Computed values

Q: What does DFT-r2SCAN give for Ba3Pd4P4 (Pmmm)?
A: The ⟨V_Bader⟩(Ba) is 24.3 Å3, the ⟨V_Bader⟩(Pd) is 20.7 Å3 and the ⟨V_Bader⟩(P) is 20.7 Å3.

Task: estimate the r2SCAN+U result for Cs5CdNi4F15 (P63/mmc).
Answer: m_h* (ab plane) 39 m₀

Task: estimate the DFT-r2SCAN result for HfNi4Al (F-43m).
Answer: modulus of rigidity 80.6 GPa, elastic modulus 213 GPa, Poisson coefficient 0.32, calculated density 9.69 g/cc, K 197 GPa and universal elastic anisotropy index 0.28

Task: estimate the DFT-HSE06 result for Ag8TeSe6 (Pmn21).
Answer: computed smallest direct gap 1.03 eV, computed band-gap energy (incl. SOC) 0.26 eV and computed direct band gap with SOC 0.97 eV